First-principles data

## CdZn2Te3 (P63mc)
PBEsol results
V/N: 30 Å³/atom

## CdMnCl4, freestanding sheet, biaxial strain ε_∥ = +1.2%
HSE06 results
CBM depth below vacuum: 3.2 eV

## Ni3Cd3S4 (No. 6)
LDA results
remark: doubtful
DOS within ~0.2 eV of E_F: 0.310 states/eV per atom

## HfZrAs2Br2, sheet
PBEsol results
remark: doubtful
DOS within ~0.2 eV of E_F: 0.206 states/eV per atom

## CaPd2As2 (I4/mmm), -1.5% biaxial strain in the (001) plane
PET-OMat-S (machine-learned potential) results
E_strain: 3.059 meV per atom
average in-plane stress (tensile positive): -1.563 GPa

## Fe2Pt3Pd3 (No. 115)
EAM (force field) results
V/N: 14 Å³/atom

## Sn4AsF4Cl (No. 8), at a pressure of 1.5 GPa
GLLB-SC results
calculated minimum vertical band gap: 0.711 eV

## Er (No. 225), uniaxial strain ∥ [001]: -1.6%
r2SCAN+D4 results
DOS within ~0.2 eV of E_F: 4.952 states/eV per atom
degree of spin polarisation around E_F: -71.30 %
maximum local spin moment: 2.678 Bohr magnetons
measured: unstrained Er (hcp, P63/mmc): ordered moment 9 μB (for Er, neutron diffraction)